{"formula": "gas-phase abstraction NbH3Cp2 + CH3 → NbH2Cp2 + CH4", "xc": "transition-state theory with Eckart tunneling on ωB97M-V//ωB97X-D3(BJ)", "remark": "not checked against measurements", "log10 per-collision reaction probability (HPL, 100 °C)": -4.4, "log10 per-collision reaction probability (HPL, 200 °C)": -4.2, "log10 per-collision reaction probability (HPL, 300 °C)": -4.1, "log10 per-collision reaction probability (HPL, 400 °C)": -3.9}
{"formula": "homogeneous gas reaction in which Ta(CH₃)₃Cl₂ and Ga(CH₃)₃ swap ligands to yield Ta(CH₃)₄Cl and Ga(CH₃)₂Cl", "xc": "transition-state theory with Eckart tunneling on ωB97M-V//ωB97X-D3(BJ)", "remark": "not checked against measurements; a lower saddle may exist", "log10 per-collision reaction probability (HPL, 100 °C)": -7.6, "log10 per-collision reaction probability (HPL, 200 °C)": -7.2, "log10 per-collision reaction probability (HPL, 300 °C)": -6.9, "log10 per-collision reaction probability (HPL, 400 °C)": -6.7}
{"formula": "gas-phase reaction of Pt(CH₃)₂(cod) and SiH(CH₃)₃ yielding PtH(CH₃)(cod) and Si(CH₃)₄", "case": "cod: 1,5-cyclooctadiene", "xc": "transition-state theory with Eckart tunneling on ωB97M-V//ωB97X-D3(BJ)", "remark": "not checked against measurements; part of the path wasn't followed, so the barrier may be higher", "log10 per-collision reaction probability (HPL, 100 °C)": -17.5, "log10 per-collision reaction probability (HPL, 200 °C)": -15.2, "log10 per-collision reaction probability (HPL, 300 °C)": -13.8, "log10 per-collision reaction probability (HPL, 400 °C)": -12.7}
{"formula": "gas-phase oxidative addition NbCp(CO)3 + SiH2Cl2 → Nb(SiH2Cl)CpCl(CO)3", "xc": "transition-state theory with Eckart tunneling on ωB97M-V//ωB97X-D3(BJ)", "remark": "this method missed its lab check on rates; part of the path wasn't followed, so the barrier may be higher; overstated, as the saddle lies below the reactants; may be far slower at low pressure", "log10 per-collision reaction probability (HPL, 100 °C)": -4.4, "log10 per-collision reaction probability (HPL, 200 °C)": -4.9, "log10 per-collision reaction probability (HPL, 300 °C)": -5.1, "log10 per-collision reaction probability (HPL, 400 °C)": -5.3}
{"formula": "gas-phase reaction Hf(CH₃O)₄ + PH₃ → Hf(CH₃O)₃(PH₂) + CH₃OH", "xc": "transition-state theory with Eckart tunneling on ωB97M-V//ωB97X-D3(BJ)", "remark": "this method missed its lab check on rates", "log10 per-collision reaction probability (HPL, 100 °C)": -18.8, "log10 per-collision reaction probability (HPL, 200 °C)": -15.6, "log10 per-collision reaction probability (HPL, 300 °C)": -13.4, "log10 per-collision reaction probability (HPL, 400 °C)": -11.8}
{"formula": "gas-phase abstraction Ru(EtCp)(dmpd) + F → Ru(cyclo[C(CHCH3)CHCHCHCH])(dmpd) + HF", "case": "dmpd: 2,4-dimethylpentadienyl", "xc": "transition-state theory with Eckart tunneling on ωB97M-V//ωB97X-D3(BJ)", "remark": "not checked against measurements; in ωB97M-V at 300 °C it's limited by collisions, so only an upper bound; overstated, as the saddle lies below the reactants", "log10 per-collision reaction probability (HPL, 100 °C)": 0.0, "log10 per-collision reaction probability (HPL, 200 °C)": 0.0, "log10 per-collision reaction probability (HPL, 300 °C)": 0.0, "log10 per-collision reaction probability (HPL, 400 °C)": 0.0}
{"formula": "gas-phase protolysis SiH(N(CH3)2)(NH2)2 + NH3 → Si(N(CH3)2)(NH2)3 + H2", "xc": "transition-state theory with Eckart tunneling on ωB97M-V//ωB97X-D3(BJ)", "remark": "this method missed its lab check on rates", "log10 per-collision reaction probability (HPL, 100 °C)": -25.0, "log10 per-collision reaction probability (HPL, 200 °C)": -20.9, "log10 per-collision reaction probability (HPL, 300 °C)": -18.2, "log10 per-collision reaction probability (HPL, 400 °C)": -16.3}
{"formula": "the gas-phase protolysis TaH3Cp2 + HCOOH → TaH3(HCOO)Cp + CpH", "xc": "transition-state theory with Eckart tunneling on ωB97M-V//ωB97X-D3(BJ)", "remark": "this method missed its lab check on rates; part of the path wasn't followed, so the barrier may be higher", "log10 per-collision reaction probability (HPL, 100 °C)": -26.0, "log10 per-collision reaction probability (HPL, 200 °C)": -21.5, "log10 per-collision reaction probability (HPL, 300 °C)": -18.6, "log10 per-collision reaction probability (HPL, 400 °C)": -16.5}
{"formula": "gas-phase reaction PtF₅I + HI → PtF₄I₂ + HF", "xc": "transition-state theory with Eckart tunneling on ωB97M-V//ωB97X-D3(BJ)", "remark": "this method missed its lab check on rates; in ωB97M-V at 300 °C it's limited by collisions, so only an upper bound; a lower saddle may exist; one step's saddle wasn't found in DFT; overstated, as the saddle lies below the reactants; strong spin-orbit coupling is left out", "log10 per-collision reaction probability (HPL, 100 °C)": 0.0, "log10 per-collision reaction probability (HPL, 200 °C)": 0.0, "log10 per-collision reaction probability (HPL, 300 °C)": 0.0, "log10 per-collision reaction probability (HPL, 400 °C)": 0.0}
{"formula": "gas-phase reaction SiH₂I₂ + HN(CH₃)₂ → SiHI₂N(CH₃)₂ + H₂", "xc": "transition-state theory with Eckart tunneling on ωB97M-V//ωB97X-D3(BJ)", "remark": "this method missed its lab check on rates", "log10 per-collision reaction probability (HPL, 100 °C)": -20.7, "log10 per-collision reaction probability (HPL, 200 °C)": -17.7, "log10 per-collision reaction probability (HPL, 300 °C)": -15.6, "log10 per-collision reaction probability (HPL, 400 °C)": -14.1}
{"formula": "gas-phase reaction of Ta(N(CH₃)₂)5 with N₂H₄ to form Ta(N(CH₃)₂)4(NH₂NH) and HN(CH₃)₂", "xc": "transition-state theory with Eckart tunneling on ωB97M-V//ωB97X-D3(BJ)", "remark": "this method missed its lab check on rates", "log10 per-collision reaction probability (HPL, 100 °C)": -9.0, "log10 per-collision reaction probability (HPL, 200 °C)": -8.5, "log10 per-collision reaction probability (HPL, 300 °C)": -8.1, "log10 per-collision reaction probability (HPL, 400 °C)": -7.8}
{"formula": "Ru(cod)(CO)₂ + SiH₂Cl₂ → RuH(SiHCl₂)(cod)(CO)₂ (gas phase, oxidative addition)", "case": "cod: 1,5-cyclooctadiene", "xc": "transition-state theory with Eckart tunneling on ωB97M-V//ωB97X-D3(BJ)", "remark": "this method missed its lab check on rates; overstated, as the saddle lies below the reactants; may be far slower at low pressure", "log10 per-collision reaction probability (HPL, 100 °C)": -3.9, "log10 per-collision reaction probability (HPL, 200 °C)": -4.4, "log10 per-collision reaction probability (HPL, 300 °C)": -4.7, "log10 per-collision reaction probability (HPL, 400 °C)": -4.9}
{"formula": "homogeneous gas reaction in which Ti(CH₃)Cl₃ and Al(C₂H₅)₃ swap ligands to yield Ti(C₂H₅)Cl₃ and Al(C₂H₅)₂(CH₃)", "xc": "transition-state theory with Eckart tunneling on ωB97M-V//ωB97X-D3(BJ)", "remark": "not checked against measurements", "log10 per-collision reaction probability (HPL, 100 °C)": -8.9, "log10 per-collision reaction probability (HPL, 200 °C)": -8.5, "log10 per-collision reaction probability (HPL, 300 °C)": -8.2, "log10 per-collision reaction probability (HPL, 400 °C)": -8.0}
{"formula": "oxidative addition RhCl(CO)₂(g) + PH₃(g) → RhH(PH₂)Cl(CO)₂(g)", "xc": "transition-state theory with Eckart tunneling on ωB97M-V//ωB97X-D3(BJ)", "remark": "this method missed its lab check on rates; overstated, as the saddle lies below the reactants; may be far slower at low pressure; the pair may be trapped as a complex", "log10 per-collision reaction probability (HPL, 100 °C)": -0.1, "log10 per-collision reaction probability (HPL, 200 °C)": -0.6, "log10 per-collision reaction probability (HPL, 300 °C)": -1.2, "log10 per-collision reaction probability (HPL, 400 °C)": -1.6}
{"formula": "gas-phase ligand substitution of WBr₅ with SiH₃N(CH₃)₂, giving W(N(CH₃)₂)Br₄ and releasing SiH₃Br", "xc": "transition-state theory with Eckart tunneling on ωB97M-V//ωB97X-D3(BJ) (ωB97X-V for some structures)", "remark": "not checked against measurements; overstated, as the saddle lies below the reactants; strong spin-orbit coupling is left out", "log10 per-collision reaction probability (HPL, 100 °C)": -8.3, "log10 per-collision reaction probability (HPL, 200 °C)": -8.2, "log10 per-collision reaction probability (HPL, 300 °C)": -8.0, "log10 per-collision reaction probability (HPL, 400 °C)": -7.9}
{"formula": "Si(CH₃)₃(N(CH₃)₂)(g) + PH₃(g) → CH₃N(CH₃)Si(CH₃)₂PH₂(g) + CH₄(g)", "xc": "transition-state theory with Eckart tunneling on ωB97M-V//ωB97X-D3(BJ)", "remark": "this method missed its lab check on rates", "log10 per-collision reaction probability (HPL, 100 °C)": -42.7, "log10 per-collision reaction probability (HPL, 200 °C)": -34.8, "log10 per-collision reaction probability (HPL, 300 °C)": -29.6, "log10 per-collision reaction probability (HPL, 400 °C)": -25.9}